[r²SCAN+rVV10] glassy Na₂Si₂O₅, reaction Na-O + H2 → Na-H + H-O of one molecule with one Na-O bond, at one 2.41 Å bond picked for a low transition state, with the attacked Na bonded to 4 O, and the leaving O to 1 Si and 4 Na at angles of 76°, 89°, 112° and 137° to the bond, with the molecule beside it, before it reacts (remark: a learned potential made the glass): Na–O distance (attacked atom to leaving atom) = 2.41 Å, d(Na–H) between the attacked atom and the attacking atom from the molecule = 2.48 Å, distance between the attacking H of the molecule and the transferred H = 0.75 Å, O···H distance (leaving atom to transferred atom) = 2.85 Å